First-principles data

According to DD-r2SCANH with spin-orbit coupling, Bi2TeO6 [Cmce] has a computed band gap of 3.38 eV.
At the GW (G0W0@r2SCAN) level, KHC5O4S2 [P21/c, monoclinic] shows a computed band gap of 3.17 eV.
According to HSE06, CaAu2P4 [Fddd, orthorhombic] has a computed band gap of 0.36 eV.
At the HSE06 level, Cd2In2S5 [R3m, rhombohedral] shows a computed band gap of 1.27 eV.